1. diamond cubic Si (Fd-3m), Ge on Si's site next to interstitial Si, charge -1, spin 1/2, about Cs symmetry, nucleus: Si with 4 Si at 2.36 to 2.37 Å, 2.94 Å from the atom with the most spin, mean of 2 alike: HSE06 (remark: probably depends on the cell's size; sensitive to the k-mesh; the isotropic part lacks core polarization) isotropic hyperfine constant a(²⁹Si) -94.4 MHz, ²⁹Si dipolar hyperfine coupling T (A∥ = a_iso + 2T) -2.12 MHz